Simulation summary

W2Mo3S9Se (Cm) by rVV10 (remark: doubtful) => mean electron mass 0.71 electron masses
Nb5Ge2Sb (I4/mcm) by LDA => density of states within about 0.4 eV of the Fermi level 0.587 states/eV per atom
Mg5In2Ga (I4/mmm) by optB88-vdW => density of states within about 0.2 eV of the Fermi level 0.407 states/eV per atom
Ca2LaCu (P4mm) by PET-MAD-S 1.6 (machine-learned potential) => volume 31.8 Å³ per atom
BaCoSi (P4/nmm), (100) surface, 5.8 Å film by r²SCAN => surface energy 0.95 J/m²
Ni3Sn2 (C2/m), aluminum-on-tin substitution (6-fold site), 1 in 12 by HSE06 => substitution energy -0.52 eV
Sn3Sb2As (I4/mmm), neutral Sn-on-As antisite, 30-atom cell by r²SCAN => density of states within about 0.4 eV of the Fermi level 0.425 states/eV per atom
Ba2LuBiO6 (R-3), tin-on-bismuth substitution, 1 in 4 by mTASK => net spin moment of the cell 1 μB, largest spin moment on one atom 0.116 μB
Mg3Hf2TiN6(100) slab (C2/m), 19.8 Å film by GGA-PBEsol => electron affinity 3.17 eV
Ti2VN3(010) slab (P21/m), 8.8 Å film by r²SCAN (remark: doubtful: it includes the strain energy of another functional's geometry) => surface energy 2.65 J/m²
TiNiAg(110) slab (I4mm), 8.9 Å film by r²SCAN => density of states within about 0.2 eV of the Fermi level 0.521 states/eV per atom
AgAlO2(110) slab (I-42d), 5.2 Å film by HSE06 => ionization potential 6.57 eV
Mg3HgSe4 (Pmn21), gold-on-mercury substitution, 1 in 4 by r²SCAN => substitution energy 1.70 eV
MgZr5Zn4(101) slab (P4/mmm), 6.5 Å film by GGA-PBEsol => density of states within about 0.2 eV of the Fermi level 1.007 states/eV per atom
Rb2VMnF6 (Fm-3m), neutral fluorine-site vacancy, 30-atom cell by GGA-PBEsol => calculated widest gap near the Fermi level 0.453 eV, calculated gap between filled and empty levels 0.453 eV
W5Al2C3 (R-3m), rhenium-on-tungsten substitution (site 3 of 3), 1 in 20 by rev-vdW-DF2 (remark: doubtful: the cells may differ in a second way, such as a distortion that only some of them made, so their differences needn't come from the stated change) => density of states within about 0.4 eV of the Fermi level 0.586 states/eV per atom